Relaxed structures from a DFT study of these cases:
- the reaction NiCl2(NH3)* + NH3(g) → NiCl2(NH3)2* at a top Ni atom (originally bonded to 5 O) on bare NiO(100)
- the reaction NiCl2(NH3)2* + 2 H* (on O) → Ni vacancy holding 2 H + NiCl2(NH3)2(g) at a top Ni atom (originally bonded to 5 O) on bare NiO(100)
- the reaction Ni* + 2 HCl(g) + 2 NH3(g) → Ni vacancy holding 2 H + NiCl2(NH3)2(g) at a top Ni atom (originally bonded to 5 O) on bare NiO(100)
- the etch reaction NiO(s) + 2 HCl(g) + 2 NH3(g) → NiCl2(NH3)2(g) + H2O(g) of bulk NiO (Fm-3m)
- a top Ni atom (originally bonded to 5 O) carrying 2 Cl and 1 NH3 (the surface has 2 H on its O atoms) on bare NiO(100)
- a top Ni atom (originally bonded to 5 O) carrying 2 Cl and 2 NH3 (the surface has 2 H on its O atoms) on bare NiO(100)

They can include metastable forms and reference structures, such as a clean host or a free molecule. Learned potentials proposed many of the starting structures, and made any amorphous part.

A slab (Cl2H8N2Ni80O80), relaxed in r2SCAN+rVV10 with the first 64 atoms held:
172
Lattice="11.7531 0 0 2.9383 11.7208 0 0 0 27.5" pbc="T T F"
O 0 0.001 6
O 2.938 0.001 6
O 5.876 0.001 6
O 8.815 0.001 6
Ni 1.469 1.471 6.013
Ni 4.407 1.471 6.012
Ni 7.346 1.471 6.012
Ni 10.284 1.471 6.012
O 2.938 2.932 6
O 5.876 2.932 6
O 8.815 2.932 6
O 11.753 2.932 6
Ni 1.469 4.401 6.013
Ni 4.407 4.401 6.013
Ni 7.346 4.401 6.013
Ni 10.284 4.401 6.013
O 2.938 5.862 6
O 5.876 5.862 6
O 8.815 5.862 6
O 11.753 5.862 6
Ni 4.407 7.331 6.013
Ni 7.346 7.331 6.013
Ni 10.284 7.331 6.013
Ni 13.222 7.331 6.013
O 2.938 8.792 6
O 5.877 8.792 6
O 8.815 8.792 6
O 11.753 8.792 6
Ni 4.407 10.261 6.013
Ni 7.346 10.261 6.013
Ni 10.284 10.261 6.013
Ni 13.222 10.261 6.013
Ni 2.938 2.915 8.049
Ni 5.877 2.915 8.049
Ni 8.815 2.915 8.049
Ni 11.753 2.915 8.049
Ni 2.938 5.845 8.049
Ni 5.877 5.845 8.049
Ni 8.815 5.845 8.049
Ni 11.753 5.845 8.049
Ni 2.938 8.775 8.049
Ni 5.877 8.775 8.049
Ni 8.815 8.775 8.049
Ni 11.753 8.775 8.049
Ni 2.938 11.705 8.049
Ni 5.876 11.705 8.049
Ni 8.815 11.705 8.049
Ni 11.753 11.705 8.049
O 1.469 1.448 8.062
O 4.407 1.448 8.061
O 7.346 1.448 8.061
O 10.284 1.448 8.062
O 1.469 4.378 8.062
O 4.407 4.378 8.062
O 7.346 4.378 8.062
O 10.284 4.378 8.062
O 4.407 7.308 8.062
O 7.346 7.308 8.062
O 10.284 7.308 8.062
O 13.222 7.308 8.062
O 4.407 10.238 8.062
O 7.346 10.238 8.062
O 10.284 10.238 8.062
O 13.222 10.238 8.062
Ni 1.468 1.441 10.125
Ni 4.408 1.442 10.124
Ni 7.346 1.443 10.123
Ni 10.286 1.441 10.126
O 2.942 2.908 10.132
O 5.871 2.914 10.13
O 8.815 2.908 10.129
O 11.754 2.907 10.129
Ni 1.473 4.377 10.134
Ni 4.401 4.379 10.148
Ni 7.343 4.375 10.134
Ni 10.283 4.374 10.125
O 5.883 5.823 10.134
O 8.809 5.839 10.132
O 11.752 5.84 10.132
Ni 4.407 7.3 10.124
Ni 7.34 7.306 10.133
Ni 10.283 7.301 10.127
Ni 13.228 7.294 10.146
O 2.925 8.773 10.134
O 5.886 8.772 10.138
O 8.819 8.767 10.126
O 11.76 8.763 10.131
Ni 4.412 10.224 10.132
Ni 7.342 10.228 10.132
Ni 10.287 10.232 10.123
Ni 13.227 10.228 10.135
O 2.938 11.694 10.131
O 5.874 11.7 10.126
O 8.817 11.699 10.124
O 11.759 11.694 10.128
O 2.931 5.826 10.151
O 4.408 7.29 12.114
O 1.463 1.433 12.188
O 4.41 1.436 12.19
O 7.359 1.433 12.184
O 10.284 1.433 12.194
Ni 2.934 2.897 12.205
Ni 5.878 2.903 12.197
Ni 8.81 2.898 12.201
Ni 11.748 2.895 12.201
O 1.47 4.372 12.195
O 7.331 4.382 12.221
O 10.274 4.36 12.19
Ni 8.804 5.831 12.212
Ni 11.748 5.825 12.206
Ni 5.837 5.864 12.212
O 7.345 7.304 12.201
O 10.281 7.294 12.192
Ni 2.972 8.715 12.205
Ni 8.819 8.769 12.196
Ni 11.76 8.757 12.202
O 4.412 10.225 12.2
O 7.349 10.231 12.195
O 10.287 10.236 12.183
O 13.242 10.211 12.224
Ni 2.939 11.678 12.211
Ni 5.885 11.691 12.196
Ni 8.819 11.694 12.197
Ni 11.76 11.685 12.198
O 4.394 4.372 12.264
Ni 2.97 5.862 12.29
O 13.23 7.279 12.261
Ni 5.853 8.734 12.272
Ni 1.457 1.401 14.232
Ni 4.417 1.411 14.238
Ni 7.35 1.404 14.233
Ni 10.285 1.41 14.24
O 5.906 2.849 14.212
Ni 1.427 4.305 14.213
Ni 10.261 4.337 14.234
Ni 10.274 7.277 14.241
Ni 7.407 7.36 14.232
O 11.725 8.775 14.216
O 2.967 8.887 14.248
Ni 10.285 10.216 14.232
Ni 4.493 10.259 14.229
O 2.902 2.833 14.253
O 8.821 2.87 14.26
O 11.732 2.872 14.265
Ni 4.384 4.218 14.342
Ni 7.385 4.284 14.27
O 6.028 5.837 14.256
O 8.808 5.812 14.264
O 11.692 5.78 14.257
Ni 13.094 7.253 14.342
O 8.859 8.755 14.251
O 5.994 8.862 14.334
Ni 7.389 10.247 14.251
Ni 13.171 10.25 14.277
O 2.935 11.677 14.267
O 5.886 11.716 14.253
O 8.834 11.688 14.252
O 11.753 11.683 14.257
O 2.832 5.722 14.384
H 5.32 6.199 14.805
H 3.341 8.158 14.762
H 5.102 7.973 15.739
Ni 3.087 5.956 16.346
N 4.597 7.472 16.505
H 1.885 3.597 16.627
H 12.467 4.785 16.609
Cl 4.693 4.312 16.719
Cl 13.196 7.579 16.729
N 1.653 4.543 16.925
H 5.315 7.044 17.084
H 4.147 8.193 17.063
H 1.628 4.536 17.94

A slab (Cl2H8N2Ni80O80), relaxed in r2SCAN+rVV10 with the first 64 atoms held:
172
Lattice="11.7531 0 0 2.9383 11.7208 0 0 0 27.5" pbc="T T F"
O 0 0.001 6
O 2.938 0.001 6
O 5.876 0.001 6
O 8.815 0.001 6
Ni 1.469 1.471 6.013
Ni 4.407 1.471 6.012
Ni 7.346 1.471 6.012
Ni 10.284 1.471 6.012
O 2.938 2.932 6
O 5.876 2.932 6
O 8.815 2.932 6
O 11.753 2.932 6
Ni 1.469 4.401 6.013
Ni 4.407 4.401 6.013
Ni 7.346 4.401 6.013
Ni 10.284 4.401 6.013
O 2.938 5.862 6
O 5.876 5.862 6
O 8.815 5.862 6
O 11.753 5.862 6
Ni 4.407 7.331 6.013
Ni 7.346 7.331 6.013
Ni 10.284 7.331 6.013
Ni 13.222 7.331 6.013
O 2.938 8.792 6
O 5.877 8.792 6
O 8.815 8.792 6
O 11.753 8.792 6
Ni 4.407 10.261 6.013
Ni 7.346 10.261 6.013
Ni 10.284 10.261 6.013
Ni 13.222 10.261 6.013
Ni 2.938 2.915 8.049
Ni 5.877 2.915 8.049
Ni 8.815 2.915 8.049
Ni 11.753 2.915 8.049
Ni 2.938 5.845 8.049
Ni 5.877 5.845 8.049
Ni 8.815 5.845 8.049
Ni 11.753 5.845 8.049
Ni 2.938 8.775 8.049
Ni 5.877 8.775 8.049
Ni 8.815 8.775 8.049
Ni 11.753 8.775 8.049
Ni 2.938 11.705 8.049
Ni 5.876 11.705 8.049
Ni 8.815 11.705 8.049
Ni 11.753 11.705 8.049
O 1.469 1.448 8.062
O 4.407 1.448 8.061
O 7.346 1.448 8.061
O 10.284 1.448 8.062
O 1.469 4.378 8.062
O 4.407 4.378 8.062
O 7.346 4.378 8.062
O 10.284 4.378 8.062
O 4.407 7.308 8.062
O 7.346 7.308 8.062
O 10.284 7.308 8.062
O 13.222 7.308 8.062
O 4.407 10.238 8.062
O 7.346 10.238 8.062
O 10.284 10.238 8.062
O 13.222 10.238 8.062
Ni 1.468 1.441 10.125
Ni 4.407 1.442 10.124
Ni 7.346 1.442 10.123
Ni 10.286 1.44 10.126
O 2.941 2.908 10.131
O 5.873 2.911 10.128
O 8.814 2.908 10.129
O 11.751 2.908 10.129
Ni 1.473 4.377 10.134
Ni 4.401 4.379 10.146
Ni 7.344 4.375 10.131
Ni 10.283 4.375 10.126
O 5.884 5.824 10.128
O 8.812 5.839 10.131
O 11.754 5.84 10.133
Ni 4.406 7.3 10.125
Ni 7.34 7.308 10.131
Ni 10.284 7.302 10.128
Ni 13.228 7.295 10.147
O 2.926 8.771 10.14
O 5.883 8.773 10.137
O 8.818 8.768 10.126
O 11.76 8.761 10.132
Ni 4.41 10.224 10.134
Ni 7.341 10.228 10.133
Ni 10.286 10.231 10.123
Ni 13.228 10.227 10.137
O 2.94 11.694 10.131
O 5.874 11.698 10.127
O 8.816 11.699 10.124
O 11.758 11.694 10.128
O 2.929 5.828 10.15
O 4.409 7.29 12.116
O 1.462 1.436 12.187
O 4.408 1.436 12.189
O 7.358 1.433 12.183
O 10.284 1.434 12.194
Ni 2.935 2.899 12.205
Ni 5.876 2.903 12.195
Ni 8.81 2.899 12.2
Ni 11.748 2.897 12.2
O 1.471 4.373 12.195
O 7.332 4.382 12.216
O 10.274 4.362 12.191
Ni 8.802 5.832 12.211
Ni 11.748 5.825 12.208
Ni 5.844 5.861 12.198
O 7.347 7.308 12.197
O 10.279 7.293 12.194
Ni 2.974 8.71 12.218
Ni 8.819 8.77 12.196
Ni 11.76 8.758 12.205
O 4.407 10.223 12.205
O 7.349 10.233 12.194
O 10.288 10.235 12.184
O 13.243 10.211 12.225
Ni 2.939 11.68 12.212
Ni 5.883 11.692 12.197
Ni 8.818 11.694 12.197
Ni 11.76 11.685 12.198
O 4.395 4.37 12.26
Ni 2.972 5.86 12.29
O 13.231 7.281 12.263
Ni 5.852 8.736 12.272
Ni 1.459 1.407 14.231
Ni 4.418 1.414 14.238
Ni 7.349 1.406 14.233
Ni 10.285 1.417 14.24
O 2.906 2.836 14.25
O 5.911 2.854 14.211
Ni 1.43 4.306 14.213
Ni 10.257 4.34 14.234
O 5.976 5.863 14.234
Ni 10.269 7.278 14.242
Ni 7.393 7.36 14.231
O 11.721 8.772 14.218
Ni 10.283 10.215 14.232
Ni 4.492 10.267 14.233
O 8.818 2.875 14.258
O 11.73 2.88 14.264
Ni 4.39 4.223 14.35
Ni 7.377 4.285 14.262
O 8.788 5.81 14.265
O 11.688 5.783 14.261
Ni 13.097 7.25 14.336
O 8.855 8.753 14.252
O 2.943 8.925 14.281
O 5.99 8.866 14.333
Ni 7.388 10.248 14.251
Ni 13.168 10.263 14.281
O 2.936 11.695 14.267
O 5.888 11.718 14.252
O 8.833 11.688 14.252
O 11.75 11.688 14.257
O 2.835 5.722 14.385
H 5.204 6.313 14.604
H 3.221 8.288 14.952
H 5.097 7.954 15.748
Ni 3.095 5.946 16.349
N 4.648 7.405 16.514
H 1.845 3.609 16.646
H 12.452 4.82 16.589
Cl 4.669 4.27 16.728
Cl 13.231 7.599 16.725
N 1.627 4.565 16.924
H 5.399 6.882 16.959
H 4.308 8.085 17.189
H 1.585 4.575 17.939

A slab (Cl2H8N2Ni80O80), relaxed in r2SCAN+rVV10 with the first 64 atoms held:
172
Lattice="11.7531 0 0 2.9383 11.7208 0 0 0 27.5" pbc="T T F"
O 0 0.001 6
O 2.938 0.001 6
O 5.876 0.001 6
O 8.815 0.001 6
Ni 1.469 1.471 6.013
Ni 4.407 1.471 6.012
Ni 7.346 1.471 6.012
Ni 10.284 1.471 6.012
O 2.938 2.932 6
O 5.876 2.932 6
O 8.815 2.932 6
O 11.753 2.932 6
Ni 1.469 4.401 6.013
Ni 4.407 4.401 6.013
Ni 7.346 4.401 6.013
Ni 10.284 4.401 6.013
O 2.938 5.862 6
O 5.876 5.862 6
O 8.815 5.862 6
O 11.753 5.862 6
Ni 4.407 7.331 6.013
Ni 7.346 7.331 6.013
Ni 10.284 7.331 6.013
Ni 13.222 7.331 6.013
O 2.938 8.792 6
O 5.877 8.792 6
O 8.815 8.792 6
O 11.753 8.792 6
Ni 4.407 10.261 6.013
Ni 7.346 10.261 6.013
Ni 10.284 10.261 6.013
Ni 13.222 10.261 6.013
Ni 2.938 2.915 8.049
Ni 5.877 2.915 8.049
Ni 8.815 2.915 8.049
Ni 11.753 2.915 8.049
Ni 2.938 5.845 8.049
Ni 5.877 5.845 8.049
Ni 8.815 5.845 8.049
Ni 11.753 5.845 8.049
Ni 2.938 8.775 8.049
Ni 5.877 8.775 8.049
Ni 8.815 8.775 8.049
Ni 11.753 8.775 8.049
Ni 2.938 11.705 8.049
Ni 5.876 11.705 8.049
Ni 8.815 11.705 8.049
Ni 11.753 11.705 8.049
O 1.469 1.448 8.062
O 4.407 1.448 8.061
O 7.346 1.448 8.061
O 10.284 1.448 8.062
O 1.469 4.378 8.062
O 4.407 4.378 8.062
O 7.346 4.378 8.062
O 10.284 4.378 8.062
O 4.407 7.308 8.062
O 7.346 7.308 8.062
O 10.284 7.308 8.062
O 13.222 7.308 8.062
O 4.407 10.238 8.062
O 7.346 10.238 8.062
O 10.284 10.238 8.062
O 13.222 10.238 8.062
Ni 1.468 1.441 10.125
Ni 4.406 1.443 10.122
Ni 7.347 1.442 10.121
Ni 10.287 1.442 10.126
O 2.939 2.912 10.132
O 5.872 2.913 10.128
O 8.813 2.908 10.129
O 11.755 2.911 10.131
Ni 1.474 4.379 10.142
Ni 4.401 4.38 10.147
Ni 7.343 4.376 10.133
Ni 10.283 4.374 10.126
O 5.882 5.824 10.135
O 8.812 5.84 10.131
O 11.756 5.839 10.133
Ni 4.405 7.298 10.129
Ni 7.339 7.307 10.132
Ni 10.284 7.301 10.126
Ni 13.229 7.293 10.147
O 2.927 8.77 10.137
O 5.882 8.772 10.141
O 8.817 8.768 10.126
O 11.76 8.761 10.129
Ni 4.411 10.224 10.132
Ni 7.341 10.228 10.132
Ni 10.286 10.232 10.121
Ni 13.228 10.228 10.134
O 2.94 11.694 10.131
O 5.874 11.699 10.126
O 8.816 11.699 10.123
O 11.759 11.695 10.126
O 2.929 5.827 10.157
O 4.406 7.288 12.124
O 1.46 1.431 12.186
O 4.409 1.435 12.184
O 7.358 1.43 12.179
O 10.285 1.433 12.193
Ni 2.93 2.898 12.202
Ni 5.878 2.902 12.19
Ni 8.812 2.897 12.2
Ni 11.752 2.9 12.205
O 1.48 4.379 12.229
O 7.331 4.382 12.216
O 10.272 4.358 12.188
Ni 8.805 5.83 12.21
Ni 11.75 5.82 12.204
Ni 5.842 5.863 12.211
O 7.345 7.307 12.2
O 10.279 7.295 12.188
Ni 2.972 8.717 12.209
Ni 8.819 8.77 12.194
Ni 11.759 8.757 12.197
O 4.413 10.225 12.201
O 7.349 10.231 12.194
O 10.287 10.236 12.179
O 13.242 10.211 12.22
Ni 2.939 11.679 12.21
Ni 5.884 11.693 12.195
Ni 8.818 11.694 12.194
Ni 11.761 11.685 12.196
O 4.394 4.377 12.265
Ni 2.969 5.859 12.309
O 13.236 7.278 12.263
Ni 5.852 8.734 12.273
Ni 1.457 1.41 14.235
Ni 4.415 1.412 14.234
Ni 7.351 1.404 14.228
Ni 10.286 1.414 14.239
O 2.899 2.828 14.229
O 5.909 2.843 14.199
Ni 10.266 4.338 14.236
O 11.686 5.778 14.233
Ni 10.273 7.273 14.236
Ni 7.411 7.359 14.23
O 11.721 8.78 14.206
Ni 10.284 10.217 14.227
Ni 4.491 10.269 14.229
O 8.819 2.869 14.258
O 11.733 2.874 14.257
Ni 4.375 4.201 14.329
Ni 1.422 4.303 14.273
Ni 7.385 4.281 14.263
O 6.033 5.847 14.256
O 8.804 5.812 14.262
Ni 13.076 7.242 14.331
O 8.859 8.757 14.252
O 2.97 8.905 14.258
O 5.994 8.865 14.339
Ni 7.39 10.25 14.25
Ni 13.169 10.253 14.271
O 2.934 11.68 14.268
O 5.889 11.716 14.253
O 8.832 11.688 14.25
O 11.752 11.683 14.255
O 2.84 5.721 14.495
H 5.287 6.2 14.759
H 3.311 8.164 14.775
H 5.165 8.03 15.699
Ni 3.231 6.095 16.423
N 4.705 7.561 16.523
Cl 4.622 4.224 16.66
Cl 13.12 7.498 16.665
H 5.462 7.15 17.064
H 4.311 8.315 17.082
N 3.078 5.949 18.531
H 2.314 5.306 18.707
H 3.905 5.553 18.965
H 2.83 6.821 18.985

A slab (Cl2H8N2Ni80O80), relaxed in r2SCAN+rVV10 with the first 64 atoms held:
172
Lattice="11.7531 0 0 2.9383 11.7208 0 0 0 27.5" pbc="T T F"
O 0 0.001 6
O 2.938 0.001 6
O 5.876 0.001 6
O 8.815 0.001 6
Ni 1.469 1.471 6.013
Ni 4.407 1.471 6.012
Ni 7.346 1.471 6.012
Ni 10.284 1.471 6.012
O 2.938 2.932 6
O 5.876 2.932 6
O 8.815 2.932 6
O 11.753 2.932 6
Ni 1.469 4.401 6.013
Ni 4.407 4.401 6.013
Ni 7.346 4.401 6.013
Ni 10.284 4.401 6.013
O 2.938 5.862 6
O 5.876 5.862 6
O 8.815 5.862 6
O 11.753 5.862 6
Ni 4.407 7.331 6.013
Ni 7.346 7.331 6.013
Ni 10.284 7.331 6.013
Ni 13.222 7.331 6.013
O 2.938 8.792 6
O 5.877 8.792 6
O 8.815 8.792 6
O 11.753 8.792 6
Ni 4.407 10.261 6.013
Ni 7.346 10.261 6.013
Ni 10.284 10.261 6.013
Ni 13.222 10.261 6.013
Ni 2.938 2.915 8.049
Ni 5.877 2.915 8.049
Ni 8.815 2.915 8.049
Ni 11.753 2.915 8.049
Ni 2.938 5.845 8.049
Ni 5.877 5.845 8.049
Ni 8.815 5.845 8.049
Ni 11.753 5.845 8.049
Ni 2.938 8.775 8.049
Ni 5.877 8.775 8.049
Ni 8.815 8.775 8.049
Ni 11.753 8.775 8.049
Ni 2.938 11.705 8.049
Ni 5.876 11.705 8.049
Ni 8.815 11.705 8.049
Ni 11.753 11.705 8.049
O 1.469 1.448 8.062
O 4.407 1.448 8.061
O 7.346 1.448 8.061
O 10.284 1.448 8.062
O 1.469 4.378 8.062
O 4.407 4.378 8.062
O 7.346 4.378 8.062
O 10.284 4.378 8.062
O 4.407 7.308 8.062
O 7.346 7.308 8.062
O 10.284 7.308 8.062
O 13.222 7.308 8.062
O 4.407 10.238 8.062
O 7.346 10.238 8.062
O 10.284 10.238 8.062
O 13.222 10.238 8.062
Ni 1.469 1.441 10.125
Ni 4.408 1.443 10.125
Ni 7.346 1.443 10.123
Ni 10.286 1.44 10.126
O 2.942 2.909 10.133
O 5.874 2.912 10.13
O 8.815 2.909 10.129
O 11.752 2.907 10.129
Ni 1.473 4.376 10.134
Ni 4.402 4.379 10.148
Ni 7.343 4.377 10.136
Ni 10.282 4.374 10.126
O 2.929 5.828 10.15
O 5.882 5.824 10.14
O 8.81 5.839 10.132
O 11.752 5.838 10.131
Ni 4.407 7.299 10.125
Ni 7.339 7.305 10.134
Ni 10.283 7.301 10.127
Ni 13.227 7.293 10.145
O 2.928 8.772 10.128
O 5.885 8.773 10.138
O 8.817 8.767 10.127
O 11.761 8.762 10.13
Ni 4.413 10.225 10.13
Ni 7.342 10.228 10.133
Ni 10.286 10.231 10.122
Ni 13.226 10.228 10.132
O 2.939 11.694 10.13
O 5.874 11.699 10.127
O 8.815 11.699 10.123
O 11.756 11.697 10.126
O 4.407 7.291 12.116
O 1.462 1.431 12.189
O 4.409 1.437 12.191
O 7.358 1.434 12.185
O 10.285 1.431 12.195
Ni 2.934 2.896 12.206
Ni 5.878 2.904 12.198
Ni 8.812 2.898 12.201
Ni 11.749 2.894 12.201
O 1.472 4.371 12.195
O 7.332 4.384 12.223
O 10.277 4.357 12.191
Ni 8.806 5.83 12.213
Ni 11.75 5.825 12.206
Ni 5.834 5.865 12.222
O 7.341 7.299 12.206
O 10.282 7.293 12.192
Ni 2.969 8.721 12.194
Ni 8.82 8.768 12.197
Ni 11.76 8.756 12.201
O 4.415 10.225 12.198
O 7.351 10.231 12.196
O 10.288 10.235 12.183
O 13.242 10.213 12.219
Ni 2.941 11.676 12.209
Ni 5.886 11.691 12.197
Ni 8.819 11.694 12.197
Ni 11.76 11.685 12.197
O 4.396 4.375 12.265
Ni 2.968 5.863 12.289
O 13.23 7.281 12.258
Ni 5.855 8.733 12.272
Ni 1.458 1.395 14.233
Ni 4.418 1.41 14.238
Ni 7.35 1.403 14.233
Ni 10.288 1.405 14.24
O 5.904 2.847 14.213
Ni 1.427 4.307 14.213
Ni 10.268 4.337 14.234
Ni 10.281 7.277 14.241
Ni 7.414 7.359 14.235
O 2.989 8.843 14.231
O 11.731 8.78 14.215
Ni 4.493 10.247 14.229
Ni 10.286 10.216 14.231
O 2.902 2.833 14.256
O 8.825 2.865 14.259
O 11.735 2.866 14.266
Ni 4.381 4.222 14.336
Ni 7.397 4.282 14.273
O 6.06 5.816 14.286
O 8.824 5.814 14.264
O 11.697 5.78 14.254
Ni 13.1 7.259 14.349
O 8.862 8.756 14.251
O 5.997 8.859 14.332
Ni 7.39 10.246 14.252
Ni 13.172 10.243 14.268
O 2.933 11.659 14.267
O 5.884 11.713 14.254
O 8.834 11.687 14.253
O 11.756 11.681 14.256
O 2.833 5.725 14.385
H 3.435 8.063 14.591
H 5.429 6.096 14.961
H 5.083 7.964 15.744
Ni 3.078 5.962 16.349
N 4.539 7.512 16.512
H 1.917 3.581 16.604
H 12.478 4.748 16.627
Cl 4.71 4.34 16.716
Cl 13.157 7.556 16.737
N 1.673 4.518 16.923
H 4.012 8.26 16.956
H 5.223 7.179 17.187
H 1.665 4.491 17.938
